LAK ΔSCF on r2SCAN geometries gives an In atom (with a share of the trapped electrons; neighbours O at 2.10, 2.26, 2.31, 2.42 and 2.53 Å; nearest metal Zn at 2.70 Å; 2.94 Å from the defect) at interstitial H (charge -1; as a hydroxyl; nearest metals Zn at 2.5 Å, In at 2.9 Å, Ga at 3.3 Å, Ga at 3.4 Å and Zn at 3.6 Å) in low-density non-crystalline InGaZnO4 (mass density 4.75 g/cm³) (remark: not checked against measurements; a learned potential made the glass; it may ionize in a larger cell; metals trap two of the electrons, and in HSE06 such forms are almost never as stable as charge +1; without the cell's charged background, about 0.2 eV higher per unit of positive charge) an indium 3d core-level binding energy minus its mean value in the film without defects of -0.63 eV.